When Sn$_{3}$S$_{4}$Se$_{2}$ (P$\bar{3}$m1) is calculated with PBE+D3(BJ), the direction-averaged hole mass m$_{h}$ (harmonic mean) is 0.584 m0, the G$_{Hill}$ is 21.79 GPa, the VRH Young's modulus is 54.08 GPa, the elastic tensor component C$_{11}$ is 117.0 GPa and the elastic tensor component C$_{12}$ is 31.63 GPa.
We ran PBEsol on Cd₃SSeTe (No. 156) (+3% biaxial strain in the (0001) plane) and found that its lowest zone-centre optic mode frequency (negative when imaginary) is 31.09 cm-1.
When InS (C2/m) (ε$_{biax}$ = -0.5% in the (001) plane) is calculated with r2SCAN+rVV10, the electron effective mass is 0.32 m0. Experiment gives unstrained InS (orthorhombic, Pnnm) an electron mass of 0.4 m_e.
When GaB$_{5}$N$_{3}$P$_{3}$ (P3m1) (external pressure of 4.5 GPa) is calculated with r²SCAN, the electronic density of states near the Fermi level (within about 0.4 eV) is 0.093 states/eV per atom.
When Sc2AlGaO6 (R3) is calculated with PBE, the calculated VBM–CBM gap is 4.8 eV.
When AlTi$_{2}$C MAX phase (P6$_{3}$/mmc) (external pressure of 6 GPa) is calculated with LDA (VWN), the electronic density of states near the Fermi level (within about 0.2 eV) is 0.349 states/eV per atom.
We ran r²SCAN on Ti$_{3}$ZrSi$_{3}$Ge (Pm) and found that its electronic density of states near the Fermi level (within about 0.2 eV) is 0.339 states/eV per atom.
When GeSi$_{9}$ (R3m) (+0.8% axial strain in the [0001] direction) is calculated with PBEsol, the strain averaged over the two transverse directions is -0.145 %.